Q: What does ωB97M-V/SMD//B3LYP-D4 give for Si–Si bond oxidation by H2O2 in the presence of NH3 in water (SiH(SiH3)F-SiH3 cluster model of Si) (multi-step oxidation pathway, 3 extra explicit waters, 1 mol L⁻¹ pre-associated etchant) (remark: this method missed its lab check; no saddle was found, so a constrained structure stands in for it)?
A: The electronic energy change from the isolated reactants to the first TS (silicon–oxygen bond formation and hydrogen transfer) is -17.9 kJ/mol.